{"compound": "Al2O3(1-102) (α phase, clean surface)", "system": "ordered monolayer of the alcohol C10H5F17O (R-OH → RO* + H*, R = 1H,1H,2H,2H-perfluorodecyl, H* on a surface anion), 2.05 molecules per square nanometre, with 1 in the computational cell", "method": "optB88-vdW on rev-vdW-DF2 geometries", "remark": "this kind of calculation missed its lab check; such changes were mostly too negative", "coating-induced work function change Δφ from the vacuum level shift under flat-band conditions [eV]": -0.88}
{"compound": "Ir(111) (clean surface)", "system": "Cl atom (bonded to Ge) of intact adsorbed GeCl4, at a coverage of 0.98/nm²", "method": "PBEsol ΔSCF on r2SCAN+rVV10 geometries", "remark": "not checked against measurements; partly dissociated, with a bond stretched by over 18%; at best metastable, as a reacted form is lower; a charge-transfer final state, so the main line may lie higher", "Cl 2p3/2 BE shift (after adding the work function of the surface without adsorbates, reference: Cl attached to Ge in GeCl4 vapor) [eV]": -2.72}
{"compound": "gaseous Ir(SiH2Cl)(EtCp)Cl(CO)", "method": "ωB97X-D3(BJ)", "dipole moment μ [D]": 5.74}
{"compound": "uncovered Cu(111) surface", "system": "reaction ZnEt* → Zn* + Et* (further dissociation; following ZnEt2 → ZnEt* + Et*; the grafted Zn is bonded to three Cu of the surface), surface supercell of 0.88 nm²", "method": "transition-state theory on r2SCAN+rVV10", "remark": "not checked against measurements; other bonds change too", "base-10 logarithm of the barrier-crossing rate constant in s⁻¹ at 100 °C": -0.2, "base-10 logarithm of the barrier-crossing rate constant in s⁻¹ at 200 °C": 2.4, "base-10 logarithm of the barrier-crossing rate constant in s⁻¹ at 300 °C": 4.1, "base-10 logarithm of the barrier-crossing rate constant in s⁻¹ at 400 °C": 5.4}
{"compound": "Al(111) (clean)", "system": "band of the Al-O stretch of O bonded to Al and Mo (mixed with the antisymmetric Al-O stretch of O bonded to three Al; one mode per cell) at the reacting site after the step MoO2Cl2 → MoOCl2* + O*, simulation cell of 1.1 nm²", "method": "r2SCAN+rVV10", "remark": "such values missed their lab check in r2SCAN+rVV10; the product may have lower forms", "harmonic frequency [cm-1]": 641}
{"compound": "rock-salt MgO", "system": "Ga on the Mg site next to Ga on the Mg site, charge +1, spin 1/2, about C2v symmetry, nucleus: O with 1 Ga at 2.03 Å and 5 Mg at 2.12 to 2.20 Å, 3.67 Å from the atom with the most spin, mean of 2 alike", "method": "r2SCAN on HSE06 geometries", "remark": "this charge is never the stable one", "¹⁷O quadrupole coupling constant [MHz]": -2.51, "N↑ − N↓ in the atom's Voronoi cell [electrons]": 0.003}
{"compound": "missing O atom near the interface of SiO2 on a relaxed Si0.5Ge0.5(001) substrate", "system": "site in the amorphous SiO2 film, 3.1 Å off interface 1, CN = 2 (Si)", "method": "HSE06", "remark": "one site in one model; one charge is only metastable; this method missed its lab check; includes rebonding", "offset ΔQ of the potential energy minima in the configuration coordinate diagram, +1/0 [amu^½ Å]": 12.3}
{"compound": "F on N's site with added H near the interface of SiO2 on the polar faces of GaN", "system": "d = 3.2 Å into GaN, interface 1: Ga-polar GaN(0001)/SiO2", "method": "HSE06", "remark": "one site in one model; its depth differs with its charge; not checked against measurements", "dissociation energy for release of a free H atom, defect charge q = +2 in both initial and final states [eV]": 0.20, "dissociation energy for release of a free H atom, defect charge q = +1 in both initial and final states [eV]": 2.72}
{"compound": "Zn segregant at the Ta-terminated Mo(110)/WC-type TaN(0001) coincidence interface", "system": "solute coverage 1 atom per 1.05 nm², 15:14 coincidence cell, 0.4° rotation, TaN strained 1.4% and -0.7%", "method": "RPBE", "remark": "the same calculation in r2SCAN missed its lab check; an idealized interface, with no sites tried inside the TaN", "solute-induced change in the work of separation per solute atom in the Rice-Wang model, solute on the TaN side after fracture (negative = embrittling) [eV]": -0.98}
{"compound": "reaction Rh(Cp)* → Rh(cyclo[CCHCHCHCH])* + H* on Al/Rh-terminated RhAl(110) precovered with 2.0 Al(CH3) per nm²", "system": "A = 1.01 nm²", "method": "rev-vdW-DF2", "remark": "this method missed its lab check on clean surfaces' barriers; an adsorbed state may be short-lived", "activation barrier for the back reaction starting from separately adsorbed products [eV]": 0.59}
{"compound": "hexagonal La2O3", "space_group": "P-3m1", "system": "F on O's site next to Ge on La's site, charge +2, on the O site with 6 La at 2.73 Å, atom: Ge with 4 O at 1.78 to 1.81 Å, part of the defect", "method": "r2SCAN ΔSCF", "remark": "such values missed their lab check", "Ge 2p core-level binding energy shift relative to substitutional Ge on the La site in charge state +1 [eV]": 0.07, "Ge 2p BE shift due to initial-state effects, relative to the Ge-on-La defect at q = +1 [eV]": 0.06, "final-state contribution to the Ge 2p core-level shift relative to Ge on the La site in charge state +1 [eV]": 0.01}
{"compound": "hydroxylated (101) face of α-cristobalite SiO2 with 4.9 OH nm⁻² present as single silanols", "system": "gain peak (mostly the C-H stretch of CH bonded to two C and Hf) in the infrared difference spectrum (after less before, reacting groups only, field normal to the surface, 20 cm-1 line width) of the step O-Hf(C5H5)2Cl* + H2O → O-Hf(C5H5)2(OH)* + HCl (earlier: HfCp2Cl2 binds at O-H and loses Cl as HCl), simulation cell of 1.6 nm²", "method": "r2SCAN+rVV10", "remark": "such values missed their lab check in r2SCAN+rVV10; the product may have lower forms", "harmonic frequency [cm-1]": 3229}
{"compound": "polar Pca2_1 Hf0.5Zr0.5O2(001) slab between the N faces of two TiN(111) electrodes shorted together", "system": "8-cation-plane film, ordered alloy, TiN (rock salt) strained in-plane to the film, abrupt interfaces, single domain, P referenced to cubic fluorite, top interface short of 1/2 O per outermost cation, P pointing toward the top interface", "method": "HSE06 band edges on the r2SCAN+rVV10 line-up", "remark": "this method missed its lab check; an electrode reconstructed", "electron SBH at the interface on the tail side of the polarization vector [eV]": 2.93, "electron barrier height for polarization directed toward the interface [eV]": 3.10, "hole SBH at the interface on the tail side of the polarization vector [eV]": 2.86, "E_F − E_V at the interface that the polarisation points towards [eV]": 2.70}
{"compound": "amorphous In-Ga-Zn oxide (In:Ga:Zn = 4:2:3)", "system": "O atom (bonded to 2 In and 1 Ga; 3.76 Å from the defect) at an O vacancy with one H 2.7 Å away (charge -1; as H on metal; the missing O was bonded to 1 In, 1 Ga and 1 Zn; the metals nearest to the vacant site are Zn at 1.8 Å, In at 1.8 Å, In at 2.8 Å, In at 2.9 Å and Ga at 3.1 Å)", "method": "HSE06 on r2SCAN geometries", "remark": "such values missed their lab check; a learned potential made the glass; metals trap two of the electrons, and in HSE06 such forms are almost never as stable as charge +1", "nuclear quadrupole coupling constant C_Q of ¹⁷O [MHz]": 6.39}
{"compound": "HfO2", "space_group": "Pca2_1", "system": "Ti on the Hf site next to Si on the Hf site, charge -3, spin 3/2, about C1 symmetry, nucleus: O with 1 Si at 1.70 Å and 2 Hf at 2.09 to 2.23 Å, 3.18 Å from the atom with the most spin", "method": "PBEsol on HSE06 geometries", "remark": "a state with opposed spins is lower; the ground state is unsure; the electron may be partly the host's own", "¹⁷O A_iso [MHz]": -15.0, "¹⁷O dipolar hyperfine coupling T (A∥ = a_iso + 2T) [MHz]": -2.00, "N↑ − N↓ in the atom's Voronoi cell [electrons]": 0.046}
{"compound": "cubic CaF2", "system": "O on the F site next to O on the F site, defect charge 0, point group D2h", "method": "HSE06 at r2SCAN's lattice", "d(O–O) at the defect [Å]": 1.498}
{"compound": "amorphous In-Ga-Zn-O (In:Ga:Zn = 10:1:1)", "system": "O atom (bonded to 3 In at 2.08 to 2.22 Å), defect-free quenched configuration #6", "method": "LAK on r2SCAN geometries", "remark": "such values missed their lab check; a learned potential made the glass", "nuclear quadrupole coupling constant C_Q of ¹⁷O [MHz]": 3.91}
{"compound": "a-In-Zn-O (cation ratio In:Zn = 1:3)", "system": "Zn atom (bonded to 4 O; 3.05 Å from the defect) at interstitial H (charge -1; as a hydroxyl; nearest metals Zn at 2.4 Å, Zn at 2.4 Å, Zn at 2.7 Å, Zn at 2.8 Å and Zn at 2.9 Å)", "method": "LAK on r2SCAN geometries", "remark": "such values missed their lab check; a learned potential made the glass; it may ionize in a larger cell; metals trap two of the electrons, and in HSE06 such forms are almost never as stable as charge +1; includes a lasting rearrangement of the glass", "C_Q (e²qQ/h) of ⁶⁷Zn [MHz]": -16.1}
{"compound": "gaseous CuCp(NCMe)", "system": "name: (acetonitrile)(cyclopentadienyl)copper", "method": "G0W0@ωB97X-D3(BJ)//ωB97X-D3(BJ)", "remark": "not checked against measurements", "binding energy of occupied level 7, counted from the highest, with levels of like energy grouped [eV]": 12.7, "binding energy of occupied level 8, counted from the highest, with levels of like energy grouped [eV]": 13.7, "binding energy of occupied level 9, counted from the highest, with levels of like energy grouped [eV]": 16.1, "binding energy of occupied level 10, counted from the highest, with levels of like energy grouped [eV]": 16.4, "binding energy of occupied level 11, counted from the highest, with levels of like energy grouped [eV]": 16.8, "binding energy of occupied level 12, counted from the highest, with levels of like energy grouped [eV]": 16.9}
{"compound": "antipolar Pbca-HfO2 with 6.25% of the host cations replaced by neodymium and 1.56% of the oxygen sites left vacant to compensate", "system": "coherent with the (111) plane of the polar phase at -2% biaxial strain, in its own most stable orientation, one SQS supercell (Hf30Nd2O63)", "method": "r2SCAN+rVV10", "effective coordination number around Nd": 6.4, "mean bond length at Nd sites [Å]": 2.319, "effective coordination number around Hf": 6.7, "mean bond length at Hf sites [Å]": 2.118, "effective coordination number around O": 3.4, "mean bond length at O sites [Å]": 2.122}
{"compound": "the gas-phase abstraction Si(CH3)4 + Cl → Si(CH2)(CH3)3 + HCl", "method": "transition-state theory with Eckart tunneling on r2SCAN-D4//ωB97X-D3(BJ)", "log₁₀ of the second-order rate constant (cm³ molecule⁻¹ s⁻¹) in the infinite-pressure limit at 100 °C": -9.4, "log₁₀ of the second-order rate constant (cm³ molecule⁻¹ s⁻¹) in the infinite-pressure limit at 200 °C": -9.3, "log₁₀ of the second-order rate constant (cm³ molecule⁻¹ s⁻¹) in the infinite-pressure limit at 300 °C": -9.3, "log₁₀ of the second-order rate constant (cm³ molecule⁻¹ s⁻¹) in the infinite-pressure limit at 400 °C": -9.2}
{"compound": "Ru2Al3", "space_group": "I4/mmm", "system": "freestanding 0.36 nm thick membrane with (101) surface orientation, made, 6-layer slab, Al-terminated on both sides, outermost Al–Al interlayer spacing 0.58 Å before relaxation", "method": "RPBE on rescaled r2SCAN geometries", "remark": "partly reconstructed from the ideal cut", "DOS at E_F [states/(eV atom)]": 0.390}
{"compound": "β-Si3N4 (10-10) with surface densities of 4.5 nm⁻² for NH2 and 4.5 nm⁻² for NH", "system": "Ga atom (bonded to 3 C, and to N of the surface) of intact adsorbed GaMe3, at a coverage of 0.76/nm²", "method": "r2SCAN ΔSCF on r2SCAN+rVV10 geometries", "remark": "its lab check passed, but had no case like this; its calibration, in a metal, may not carry over", "BE(Ga 2p3/2) relative to E_vac of the surface prior to adsorption (single-line experimental calibration) [eV]": 1120.42}
{"compound": "Si(CH3)3(OC(CH3)(CHC(CH3)(O))) adsorbed on Pt(111)", "method": "rev-vdW-DF2", "ΔZPVE on adsorption [eV]": -0.01, "net QTAIM charge on the adsorbate [e]": 0.06, "ΔΦ upon adsorption (1 adsorbate per 1.69 nm²) [eV]": -1.16, "harmonic ν_max of the adsorbate [cm-1]": 3058}